Simulation summary

Crystal	Symmetry	Method	G [GPa]	Modulus of elasticity [GPa]
LaTi4N6	Cmcm	r²SCAN	147	364
AgRhS2	R3m	r2SCAN+rVV10	32	87
VMo2Re	Immm	r²SCAN	139	359
Sr2MnWO6	P2_1/c	r2SCAN+U	64	166
VZn2	I4/mmm	r2SCAN+rVV10	57	147
NaPd2Te3	R-3m	r²SCAN	7	20
LiMnVO4	Cmcm	r2SCAN+U	48	125
CaSn4Te5	R-3m	r2SCAN+rVV10	29	72
Zn2Al2O5	R3m	r²SCAN	64	174
Y2InSn3	Amm2	r²SCAN	37	93
HoTaO4	C2/c	r²SCAN	80	207
ErHSe	P-6m2	r2SCAN+rVV10	75	179